Calculated properties

Within PET-OMAD-S+D3(BJ) (machine-learned potential), Li2CdGeSe2Te2 [Aem2] is found to have a highest Γ-point phonon frequency of the simulation cell of 455.6 1/cm and a total energy with respect to the Fmm2-ordered phase of 86.97 meV/atom.
orthorhombic Ag$_{2}$Cl$_{4}$Zn [Aem2] was studied in GFN1-xTB (tight binding), where its highest Γ-point phonon frequency of the simulation cell equals 271.7 1/cm and its total energy with respect to the I$\bar{4}$-ordered phase equals 31.29 meV/atom.
Within SevenNet-l3i5 (machine-learned potential), orthorhombic AgMnNaTe$_{2}$ [F222] is found to have a highest Γ-point phonon frequency of the simulation cell of 141.6 1/cm.
Within SevenNet-0 (machine-learned potential), rhombohedral MgPt$_{4}$ZnZr$_{2}$ [R3m] (ordering with R3m symmetry, 25% of pairs unlike) is found to have a highest Γ-point phonon frequency of the simulation cell of 266.2 1/cm and an energy per atom referenced to the R$\bar{3}$m-ordered phase with 100% unlike pairs of 60.59 meV/atom.
Within SevenNet-l3i5 (machine-learned potential), Pt2NiAl3 [Ibam] is found to have a highest Γ-point phonon frequency of the simulation cell of 311.4 1/cm and a total energy with respect to the P$\bar{4}$m2-ordered phase of 5.885 meV/atom.
Within PET-OMat-S (machine-learned potential), tetragonal AlBeIrZr [P$\bar{4}$2m] is found to have a highest Γ-point phonon frequency of the simulation cell of 428.0 1/cm and a total energy with respect to the F$\bar{4}$3m-ordered phase of 98.17 meV/atom.
LiTiPtGa [P-43m] was studied in PET-OMAD-S (machine-learned potential), where its highest Γ-point phonon frequency of the simulation cell equals 480.1 1/cm and its total energy with respect to the F$\bar{4}$3m-ordered phase equals 234.2 meV/atom.
orthorhombic LaO$_{4}$SrV [Cmmm] was studied in MACE-MPA-0 (machine-learned potential), where its highest Γ-point phonon frequency of the simulation cell equals 687.6 1/cm and its total energy with respect to the I4mm-ordered phase equals 13.86 meV/atom.
orthorhombic Au$_{2}$Ba$_{3}$OSr [Cmmm] was studied in MACE-MPA-0 (machine-learned potential), where its highest Γ-point phonon frequency of the simulation cell equals 313.2 1/cm and its total energy with respect to the Immm-ordered phase equals 59.21 meV/atom.